| Formula | Symmetry | Case | Method | Remark | Result | lab value |
|---|---|---|---|---|---|---|
| InAl2As3 | Cmc21 | neutral Al-site vacancy, 36-atom cell | HSE06 | doubtful: the moment doesn't fit the electron count, so bands are partly filled on this k-mesh | theoretical max. energy gap near EF 1.233 eV; theoretical energy gap between occupied and unoccupied states 0.000 eV; total spin moment per cell 1.5 μ_B; maximum site-projected spin moment 0.367 μ_B | - |
| Rh3Ga | Pmmn | (100) surface, 8.7 Å film | rev-vdW-DF2 | - | near-Fermi-level density of states (DOS, window half-width ≈ 0.2 eV) 1.156 states/eV per atom | - |
| PtAu3 | - | film with its surfaces parallel to the (11-20) planes, about 7 Å thick ({110} on the underlying cubic axes), with Li for the outermost Au | HSE06 | - | work function φ 3.27 eV | - |
| Na2PtS2 | Immm | (100) surface, 10.6 Å film | GAM | doubtful | work function φ 3.95 eV | - |
| Ni4InSn6 | I-42m | (001) surface, 14.1 Å film | r2SCAN | - | E_surf 0.46 J/m² | - |
| tetragonal CsAgCl2 | - | (001) surface, 9.7 Å film | r2SCAN+D4 | doubtful: it includes the strain energy of another functional's geometry | E_surf 0.13 J/m² | - |
| body-centered tetragonal Ga | - | (001) surface, 11.2 Å film | HSE12s | - | theoretical E_gap 0.00 eV | bulk Ga (phase not stated): band gap 0 eV (a metal, no gap) |
| ZnGePAs | Cc | - | WC | doubtful: it includes the strain energy of another functional's geometry | heat of formation -0.17 eV per atom | - |
| Sc6FeSe2 | P-62m | - | HSE06 | doubtful: it includes the strain energy of another functional's geometry | heat of formation -0.65 eV per atom | - |
| Ti2VGe2 | P4/mbm | - | HISS | - | near-Fermi-level density of states (DOS, window half-width ≈ 0.2 eV) 0.352 states/eV per atom | - |
| Co7Cu | Imm2 | - | LDA | doubtful: it includes the strain energy of another functional's geometry | heat of formation 0.09 eV per atom | - |
| Pb5Sn2Se7 | C2/m | I substituting for Se (site 4 of 4), 1 in 14 | LDA | doubtful | ΔE_sub 0.18 eV | - |
| GaAl4As2Sb3 | Cm | (010) surface, 8.4 Å film | HISS+SOC | - | electron affinity χ 3.97 eV | - |
| ScPbIO6 | P312 | neutral Cu interstitial, 27-atom cell | HSE06 | doubtful: a hybrid seldom loses a moment, so this one has probably kept a false state from its start | theoretical max. energy gap near EF 1.757 eV; theoretical energy gap between occupied and unoccupied states 0.000 eV; total spin moment per cell 0.000 μ_B; maximum site-projected spin moment 0.000 μ_B | - |
| La3Cu4Al4 | I-42m | Co incorporated on the Cu sublattice, 1 in 12 | r2SCAN | - | lattice constant a 7.684 angstrom; c lattice constant 7.689 angstrom; average distance from the impurity site to the 4 nearest atoms 2.478 angstrom; relative change in volume per atom -0.440 % | - |
| Sc12Ga2AlZn | Imm2 | - | r2SCAN | - | heat of formation -0.29 eV per atom | - |
| GaAl2P2Sb | Cm | (010) surface, 8.0 Å film | HSE12s+SOC | - | theoretical min. direct gap 1.875 eV | - |
| BeAg2SnSe4 | I-4 | - | PBEsol | - | lowest zone-centre optic mode frequency (negative when imaginary) 26.59 cm⁻¹ | - |
| CoNiAs | P-62m | (10-10) surface, 5.2 Å film | r2SCAN | - | mean NN distance 2.300 angstrom; geometric slab thickness excluding atomic radii 3.652 angstrom; closest atom–atom distance 2.285 angstrom | - |
| IrCoAl2 | - | film with its surfaces parallel to the (110) planes, about 10 Å thick, with Ge for the outermost Al | HSE06 | - | theoretical E_gap 0.00 eV | - |
| SC16 GaAs | Pa-3 | Bi substituting for Ga, 1 in 16 | r2SCAN | - | ΔE_sub 1.30 eV | - |
| ordered Zr0.25Ti0.75Pd3 | P4/mmm | neutral Pd-site vacancy (site 3 of 5), 32-atom cell, from the pure elements | r2SCAN+SOC | doubtful: it includes the strain energy of another functional's geometry | formation energy 2.28 eV | - |
| AuSnInSe3 | Cmcm | (110) surface, 11.5 Å film | HSE06 | - | electron affinity χ 4.68 eV | - |
| Pd4P | I41/a | (110) surface, 5.4 Å film | r2SCAN+rVV10 | - | work function φ 4.68 eV | - |
| In4AlP4As | I-4m2 | - | r2SCAN | - | single-crystal elastic constant C13 54.30 GPa; single-crystal elastic constant C33 100.2 GPa; single-crystal elastic constant C44 46.51 GPa; ν (Hill average) 0.282; empirically estimated Vickers hardness 5.393 GPa; vL (polycrystal) 5.098 km/s | - |
| ordered Zr0.8Ti0.2Zn | P4/mmm | (101) surface, 12.7 Å film | r2SCAN | - | work function φ 3.85 eV | - |
| Ge18S18AsSe17 | - | 2D sheet | LDA | doubtful | work function φ 4.05 eV | - |
| MnIr4 | I4/m | (001) surface, 5.7 Å film | BLYP | not the ground state | theoretical E_gap 0.00 eV | - |
| Mg3ZnO4 | Cm | - | HSE06 | - | theoretical max. energy gap near EF 4.322 eV; theoretical energy gap between occupied and unoccupied states 4.322 eV | - |
| Sr2BiF2 | - | (101) film, about 8 Å thick (on the ordered crystal's own axes), with N for the outermost F | MS1 | - | work function φ 3.50 eV | - |
| IrCo | P-3m1 | (10-10) surface, 6.9 Å film | PBEsol | - | theoretical E_gap 0.00 eV | - |
| rutile MgF2 | P42/mnm | (110) surface, 9.8 Å film | r2SCAN | - | IP 9.21 eV | - |